First-principles data

compound	system	method	remark	shortest Si–Ni bond [Å]	length of the longest silicon–nickel bond [Å]	smallest bond length d(Si–Si) [Å]	longest Si–Si bond [Å]	Si(surface)-O(adsorbate) bond distance [Å]
clean NiSi(010) (Pnma setting, b the shortest axis)	surface Si atom (bonded to 2 Ni and 2 Si, and to O of the adsorbate; 0.4 Å above the adsorbate-free surface's top heavy atom) beside intact adsorbed NO, coverage 0.89 per nm²	r²SCAN+rVV10	the thin slab distorts; the surface is metastable, as it has a lower form; at best metastable, as a reacted form is lower	2.25	2.36	2.41	2.58	1.69